Simulation summary

- S substituting for Si at the (114)[1-10] symmetric tilt grain boundary in C11b MoSi2, one solute atom per 0.81 nm²: DFT (r2SCAN) (remark: not checked against measurements; the fracture surfaces are metastable; the host has moments that may be an artifact) free-surface segregation energy from a substitutional site in bulk MoSi2 (negative if bound) (solute at its most stable site on either fracture surface) -3.17 eV
- Ti substituting for Mo at the coincidence interface of tetragonal MoSi2(110) with Ti-terminated TiN(111), A = 0.71 nm² per solute, coincidence lattice of 4:9 surface meshes, azimuthal rotation 0.1°, TiN strained by 0.9% and 0.6%: DFT (r2SCAN) (remark: not checked against measurements; an idealized interface, with no sites tried inside the TiN; may not be fully relaxed; the conductor would break within itself first) free-surface segregation energy from a substitutional site in bulk MoSi2 (negative if bound) (solute on the MoSi2 fracture surface) -0.93 eV